Simulation summary

| Formula | System | Functional | Remark | Result |
|---|---|---|---|---|
| unsupported (111) nanosheet comprising 2 cationic layers of orthorhombic Pca21-HfO2 | polar along c, each face carrying 4 H2O per 45 Å² surface cell | HSE06 on r2SCAN+rVV10 geometries | not checked against measurements; some molecules are loosely bound and turn easily; sensitive to the arrangement of H | vacuum level difference between the polar faces (positive minus negative) -0.45 eV; Δ(E_vac − E_VBM) relative to the bare film (bulk VBM, mean of the two faces) -1.45 eV |
| unsupported (001) nanosheet comprising 6 cationic layers of orthorhombic Pca21-ZrO2 | polar axis c, in-plane lattice relaxed, with areas as cut, with 1 × (OH⁻ added on the positive face and H⁺ added on the negative face) per 27 Å² cell | HSE06 on r2SCAN+rVV10 geometries | not checked against measurements; sensitive to the arrangement of H | vacuum level difference between the polar faces (positive minus negative) 0.06 eV |
| a free-standing (101) film of 8 cation layers cut from polar orthorhombic (Pca21) Hf0.5Zr0.5O2 | polar axis c, Hf and Zr in alternate planes, at +1.5% biaxial strain, bare | HSE06 on r2SCAN+rVV10 geometries | not checked against measurements; it may have no barrier to the lower form; only metastable | vacuum level difference between the polar faces (positive minus negative) -1.74 eV |